Simulation summary

## InGa₂Sb₃Te₉, two-dimensional structure
RPBE results
remark: doubtful: it includes the strain energy of another functional's geometry
mixing energy relative to isostructural InSbTe₃ and GaSbTe₃ sheets: 0.056 meV/atom

## In₂GaSb₃Te₉, two-dimensional structure
LDA results
remark: doubtful: the cell and its end members may not have kept one structure
mixing energy relative to isostructural InSbTe₃ and GaSbTe₃ sheets: 0.191 meV/atom